| Crystal | System | Theory | Remark | Result |
|---|---|---|---|---|
| gaseous CoCp(CO)(py)⁻ | anion of: carbonyl(cyclopentadienyl)(pyridine)cobalt | ωB97M-V//ωB97X-D3(BJ) | spin-contaminated | spin multiplicity of the ground state 2 |
| gaseous V(C2H5)Cl3 | - | ωB97M-V//ωB97X-D3(BJ) | - | ground-state spin multiplicity 2 |
| gaseous CrCpF⁺ | cation of: (cyclopentadienyl)fluorochromium | ωB97M-V//ωB97X-D3(BJ) | - | spin multiplicity of the ground state 4 |